First-principles data

Pt<sub>2</sub>Fe<sub>5</sub>Pd in #139 was studied in mBEEF, where its formation energy equals -0.3 eV atom⁻¹.

Within BEEF-vdW, L12 ZrPt<sub>3</sub> in #221 (remark: without LO-TO splitting) is found to have a highest optical phonon frequency at Γ of 163 cm^-1.

Pt<sub>4</sub>Pd<sub>6</sub>LiNi in #139 was studied in DFT (LDA) (remark: doubtful: it includes the strain energy of another functional's geometry), where its formation energy equals -0.1 eV atom⁻¹.

BaMgCdSb<sub>2</sub> in #22 was studied in WC, where its DOS near E<sub>F</sub> (about ±0.4 eV) equals 0.079 states/eV per atom.

ScNbRh<sub>4</sub> in #216 was studied in DFT-r2SCAN (remark: without LO-TO splitting), where its highest optical phonon frequency at Γ equals 327 cm^-1.

Within rev-vdW-DF2, Ni2B in I4/mcm (+1.2% uniaxial strain along [001]) is found to have a DOS near E<sub>F</sub> (about ±0.2 eV) of 0.595 states/eV per atom.

CaCuF<sub>6</sub> in #148 was studied in r2SCAN+D3(BJ)-ATM, where its cell volume per atom equals 13 A^3/atom.

Within DFT-r2SCAN, SrIr<sub>5</sub> in #191 (remark: without LO-TO splitting) is found to have a highest optical phonon frequency at Γ of 184 cm^-1.

Zr<sub>4</sub>Pt<sub>2</sub>CN in #164 was studied in DFT-HSE06, where its c<sub>33</sub> equals 313.8 GPa, its c<sub>44</sub> equals 82.51 GPa, its Poisson's ratio (Voigt–Reuss–Hill average) equals 0.331, its v<sub>L</sub> (polycrystal) equals 5.225 km s⁻¹, its polycrystalline transverse sound velocity equals 2.626 km s⁻¹ and its Debye temperature from elastic constants equals 348.7 K.

Within DFT-PBEsol, VCr3 in Immm is found to have a computed band gap of 0.0 eV.

Within r2SCAN+D3(BJ)-ATM, ordered K<sub>0.5</sub>Rb<sub>0.5</sub>TlO in #8 is found to have a cell volume per atom of 24 A^3/atom.

Within DFT-PBEsol, kotulskite (PdTe) in P63/mmc (+1% biaxial strain in the (0001) plane, other dimensions held) is found to have a DOS near E<sub>F</sub> (about ±0.2 eV) of 0.519 states/eV per atom, an average Fermi velocity of 5.845 10⁵ m/s, a total energy per atom referenced to zero strain of 3.362 meV/atom and a direction-averaged in-plane stress σ<sub>ip</sub> (positive for tension) of 2.518 GPa.

ordered HgSe<sub>0.5</sub>Te<sub>0.5</sub> in #160 (+3% biaxial strain in the (11-20) plane) was studied in HISS, where its cell volume per atom equals 33 A^3/atom.

Fe2Al3 in P-3m1 was studied in DFT-HSE06 (remark: not the ground state; without LO-TO splitting), where its highest optical phonon frequency at Γ equals 378 cm^-1.

Sc<sub>4</sub>SnO<sub>8</sub> in #12 was studied in MACE-MPA-0 (machine-learned potential), where its polycrystalline shear modulus in the Voigt-Reuss-Hill approximation equals 49.17 GPa, its Young's modulus E in the Hill approximation equals 129.6 GPa, its Poisson's ratio (Voigt–Reuss–Hill average) equals 0.318, its v<sub>L</sub> (polycrystal) equals 6.855 km s⁻¹, its polycrystalline transverse sound velocity equals 3.543 km s⁻¹ and its Debye temperature from elastic constants equals 491.0 K.

CaPdAu in Imma was studied in PET-OMat-S (machine-learned potential), where its cell volume per atom equals 20 A^3/atom.